Simulation summary

| crystal | case | functional | remark | result |
|---|---|---|---|---|
| C on N's site near the interface of SiO2 on the polar faces of GaN | 3.9 Å into the GaN from interface 1, the Ga face, (0001), of GaN against SiO2 | TASK | one site in one model; one charge is only metastable; the same calculation in HSE06 missed its lab check | E(+1/0) − E_V, with E_V of GaN -0.15 eV |
| Ge on Ga's site with added H near the interface of Al2O3 on GaN(0001) | 3.5 Å inside GaN from interface 1, Al2O3/GaN on the (0001) Ga face | DFT-r2SCAN | one site in one model; one charge is only metastable; the passivant doesn't stay bonded at the defect; its depth differs with its charge; the same calculation in HSE06 missed its lab check | E(+2/+1) − E_V, with E_V of GaN 3.62 eV |
| Ga dangling bond with three N back-bonds plus an added S atom near the interface between Si3N4 and the polar faces of GaN | 0.6 Å inside GaN from interface 1, Si3N4/GaN on the (0001) Ga face | DFT-HSE06 | one site in one model; a metastable level; a lower structure may be missing; the passivant also bonds to other atoms; this method missed its lab check | E(0/-1) − E_V, with E_V of GaN 1.55 eV |
| O vacancy with added H near the Al2SiO5/GaN(0001) interface | 0.8 Å deep in a-Al2SiO5 on Ga-face GaN (0001), interface 1 | DFT-r2SCAN | one site in one model; one charge is only metastable; the passivant doesn't stay bonded at the defect; the same calculation in HSE06 missed its lab check | E(+3/+2) − E_V, with E_V of GaN 3.44 eV; E(+2/+1) − E_V, with E_V of GaN -0.97 eV |
| Al vacancy near the pseudomorphic Al0.25Ga0.75N/GaN(0001) interface | Al0.25Ga0.75N side, 4.2 Å from interface 1, adjacent GaN (0001) with Ga polarity, 4 N bonded site | DFT-r2SCAN | one site in one model; a metastable level in HSE06; a broken-symmetry spin state; the same calculation in HSE06 missed its lab check | E(+1/0) − E_V, with E_V of GaN 0.06 eV |
| N vacancy with added H near the HfO2/GaN(0001) interface | 1.5 Å inside GaN from interface 1, HfO2/GaN on the (0001) Ga face | DFT-r2SCAN | one site in one model; the passivant doesn't stay bonded at the defect; includes a wider rearrangement of the stack; its depth differs with its charge; the same calculation in HSE06 missed its lab check | E(+4/+2) − E_V, with E_V of GaN 1.54 eV; E(+2/0) − E_V, with E_V of GaN 2.36 eV |